Simulation summary

[RPBE on rescaled r²SCAN geometries] Ta5N6 (P63/mcm), F trapped at a vacancy of N, F next to 4 Ta and 4 N, including the vacancy's formation, F taken from F2 gas, removed N referred to the pure element (remark: not checked against measurements; the real crystal is probably full of vacancies, unlike this ideal one): E_sol (no ZPE) = -0.31 eV, dissolution energy with r2SCAN zero-point correction = -0.29 eV
[PBEsol on r²SCAN geometries] an extra Zn atom in amorphous MgSiO3, charge +2, Fermi level at mid-gap, mean over cells' lowest sites (remark: not checked against measurements; a learned potential made the glass): E_sol (ref. bulk Zn) = -0.24 eV, insertion energy relative to an isolated Zn atom = -1.82 eV
[PBEsol on r²SCAN geometries] NbC (Fm-3m), Cd on Nb's site (remark: not checked against measurements; the ideal crystal is unstable in this method): heat of solution of cadmium (references: bulk Cd and bulk Nb) = 5.59 eV
[PBEsol on r²SCAN geometries] an extra Ag atom in phosphosilicate glass with one P to eight Si, charge +1, Fermi level at mid-gap, mean over cells' lowest sites (remark: not checked against measurements; the glass is a bond-switching model): E_sol (ref. bulk Ag) = 1.63 eV, insertion energy relative to an isolated Ag atom = -1.46 eV
[r2SCAN] additional sodium atom in the amorphous Hf41Si11N48 matrix, relaxed from the largest voids, site-averaged (remark: not checked against measurements; a learned potential made the glass): E_sol (ref. bulk Na) = 0.47 eV
[RPBE on rescaled r²SCAN geometries] TiAlN2 (I41/amd), I trapped at a vacancy of N, I next to 3 Al and 3 Ti and 10 N, including the vacancy's formation, I taken from I2 gas, removed N referred to the pure element (remark: not checked against measurements; the small cell strains the trapped impurity, raising its energy): E_sol (no ZPE) = 11.44 eV, dissolution energy with r2SCAN zero-point correction = 11.48 eV
[PBEsol on r²SCAN geometries] trigonal Nb2N (P-31m, No. 162), Os_{Nb} defect, element-rich limits at μi = μi(pure element) or where a vacancy formation energy reaches zero, other compounds neglected (remark: not checked against measurements): solution energy of Os under Nb-rich conditions, relative to bulk Os = 2.64 eV, solution energy of Os under N-rich conditions, relative to bulk Os = 1.03 eV
[PBEsol on rescaled r²SCAN geometries] orthorhombic RhSi (Pnma, No. 62), P_{i} defect, lowest-energy site, P referenced to gas-phase P2 (remark: not checked against measurements; the lowest interstitial has a host atom off its site, which may take a high barrier to reach; in the undisturbed crystal it would dissolve less, bind to vacancies more strongly and perhaps move faster): E_sol (no ZPE) = 1.54 eV, dissolution energy with r2SCAN zero-point correction = 1.57 eV